According to LDA, Bi3Ge2SbTe8 [Pm] has an average electron effective mass of 0.12 m_e.